First-principles data

- Co1 Ge1 Mn1 (#186), temperature: 600: Boltzmann equation in PET-OMat, on a structure that the potential relaxed and DFT didn't (remark: without scattering by electrons or spins; metallic, and in good metals electrons carry most of the heat; the lattice part leaves out scattering by electrons, so may be too high) lattice thermal conductivity along the b axis at 600 K from the Boltzmann transport equation with a machine-learning potential 2.74 W/(m·K), κ_L along c at 600 K (MLIP-BTE) 2.35 W/(m·K)